Simulation summary

| Crystal | Space group | System | Method | Remark | Result | experiment |
|---|---|---|---|---|---|---|
| ZnSnAs2 | Cm | - | HSE | doubtful: it includes the strain energy of another functional's geometry | formation energy -0.2 eV per atom | ZnSnAs2 (I-42d): formation enthalpy = -58.6 kJ/mol |
| K2Te5 | #12 | - | MS1 | doubtful: the gap is so narrow that the bands may be inverted | effective mass of electrons 0.10 m_e | - |
| CsHBr2 | #140 | - | WC | - | formation energy -1.4 eV per atom | - |
| NaAlSe2 | #122 | under uniaxial strain of +0.8% in the [110] direction | DD-PBE0 | - | calculated electronic band gap 4.2 eV | - |
| TaTi3Si4C8 | #160 | pressurized to 4 GPa | GGA-PBEsol | - | density of electronic states g(E) within roughly 0.4 eV on either side of the Fermi level 0.176 states/eV per atom | - |
| HfVMo2N4 | P3m1 | - | r²SCAN | - | density ρ 9.804 g/cm^3; ⟨d_NN⟩ 2.151 angstrom; cell parameter a 2.885 angstrom; c 11.21 angstrom; average Hf-site bond length (6 nearest neighbors) 2.246 angstrom | - |
| VFeAu4 | #65 | - | r²SCAN | - | net spin moment 0.4 μB/atom | - |
| NbV2Pb6 | #21 | - | r²SCAN | - | density of electronic states g(E) within roughly 0.2 eV on either side of the Fermi level 0.650 states/eV per atom; spin polarisation of the electronic states near the Fermi level 18.68 %; largest on-site spin moment 2.696 μ_B | - |
| Ni7Pt2 | #189 | - | MACE-MPA-0 (machine-learned potential) | - | frequency of the lowest Γ-point optical mode (negative values denote imaginary frequencies) 52.61 cm⁻¹ | - |
| AuInGeSe2S2 | #5 | under uniaxial strain of +1.6% in the [100] direction | HSE | doubtful | directional harmonic mean hole mass ⟨1/m_h*⟩⁻¹ 1.261 m_e | - |
| C7H7Cl2CuN7 | #2 | pressurized to 3 GPa | PBEsol+SOC | - | largest on-site spin moment 0.495 μ_B; largest orbital moment magnitude on any atom 0.059 μ_B | - |
| Sc8Te3Se9 | #5 | (010) biaxial strain, ε = +4.5% | r²SCAN | - | E_strained − E_unstrained 28.72 meV/atom; mean in-plane stress σ_∥ (positive = tensile) 3.755 GPa | - |